First-principles data

r2SCAN predicts that YSc3Ge2C [P4/mmm, #123] has a calculated density of 4.54 g cm⁻³, a decomposition energy ΔE_d (compound minus competing phases) of 8 meV/atom, a cohesive energy of 5.45 eV per atom and a density of states at the Fermi level of 0.08 per eV per atom.

DD-r²SCANH predicts that CaC4O4 [C2/m] has an E_g^dir − E_g (DD-r2SCANH) of 0.07 eV.

r²SCAN+rVV10 predicts that NbNBr2 [Imm2, #44] has a magnetization M of 0.00 Bohr magnetons per atom.

r²SCAN+rVV10 predicts that the barium zinc aluminum iodide BaZnAlI7 [P1, #1] has a magnetization M of 0.00 Bohr magnetons per atom.

HSE06 gives Bi2Ge2S5 [P-3m1, #164] a computed band gap of 1.00 eV.

r²SCAN+rVV10 predicts that the strontium iridium nitride SrIrN [P4/mmm, #123] has a magnetization M of 0.00 Bohr magnetons per atom.

r2SCAN gives Sr2Mg15Hg2 intermetallic [R-3m, #166] a ΔH_f of -0.09 eV per atom.

an optimally tuned hybrid with spin-orbit coupling predicts that the sodium mercury indium oxide NaHg2InO4 [C2/m, #12] has a computed band gap of 3.21 eV.

r2SCAN gives TlOCl [Pmmn] a mean in-plane m_e* (r²SCAN) of 0.26 m0.

r2SCAN gives the palladium mercury sulfide Pd3Hg2S2 [R-3m, #166] a calculated density of 9.61 g cm⁻³, a decomposition energy ΔE_d (compound minus competing phases) of 1 meV/atom, a cohesive energy of 3.08 eV per atom and a density of states at the Fermi level of 0.35 per eV per atom.

PBEsol predicts that BaCuZnP2 [I-4m2] has a V/N of 19.2 Å³/atom.

r2SCAN predicts that the lutetium zirconium oxide Lu2ZrO5 [I-4m2, #119] has a calculated density of 8.24 g cm⁻³, a decomposition energy ΔE_d (compound minus competing phases) of 150 meV/atom and a cohesive energy of 7.25 eV per atom.

r2SCAN gives the lithium cobalt silicide LiCo2Si [Fm-3m, #225] a r2SCAN electron-phonon resistivity at 300 K in the lowest-resistivity direction of 3.65 micro-ohm cm, a maximum-to-minimum directional resistivity ratio from the r²SCAN functional of 1, a phonon-limited resistivity at 77 K from the Ziman formula (r2SCAN) of 0.30 micro-ohm cm, a temperature coefficient of resistivity (TCR) due to electron-phonon scattering at 300 K, calculated with r2SCAN of 0.415 % per K, a r2SCAN Drude scattering time τ at 300 K of 40.9 fs and a plasma energy ħω_p (r2SCAN) of 5.72 eV.

r²SCAN+U predicts that the lanthanum cobalt aluminum oxide La2CoAlO6 [R-3, #148] has a magnetization M of 0.00 Bohr magnetons per atom.

r2SCAN gives the zirconium niobium oxide Zr3NbO [Pm-3m, #221] a calculated density of 7.03 g cm⁻³, a decomposition energy ΔE_d (compound minus competing phases) of 96 meV/atom, a cohesive energy of 6.39 eV per atom and a density of states at the Fermi level of 0.54 per eV per atom.

optB86b-vdW gives LiCu2 intermetallic [R-3m, #166] a ΔH_f of 0.00 eV per atom.

PET-OMAD, anharmonic (SCPH), static frequency at 300 K (on a structure that the potential relaxed and DFT didn't) gives RbNbCl6 [R-3] (temperature: 300) a static-limit frequency of the softest q = 0 optical phonon at 300 K from SCPH with a machine-learned force field of 23 1/cm.

LDA predicts that the titanium hydride TiH3 [Pm-3n, #223] has a V/N of 5.4 Å³/atom.

r2SCAN predicts that LiCaAg intermetallic [Pnma, #62] has a width of the transparency window above the lowest plasmon of 0.00 eV, a width of the energy window where the principal components of Re ε differ in sign of 0.00 eV, a chroma √(a*² + b*²) of 10, a CIE 1976 lightness (L*) of 92, a CIELAB red–green component of -2 and a colour coordinate b* of 9.

r2SCAN gives the hafnium osmium antimonide Hf6OsSb2 [P-62m, #189] a V/N of 21.1 Å³/atom.

r2SCAN gives rock-salt ThSb a magnetization M of 0.00 Bohr magnetons per atom.

r2SCAN predicts that the silver cadmium antimonide Ag6CdSb [Pmm2, #25] has a V/N of 18.6 Å³/atom.

r²SCAN+rVV10 predicts that ZrOSe [Pnma] has a magnetization M of 0.00 Bohr magnetons per atom.

strained cells' stresses (r²SCAN) gives Na2ZrS3 [C2/m] (temperature: 300, bands: hse06, carriers: holes, doping: 19) a longitudinal elastic constant supplied to AMSET of 89 GPa.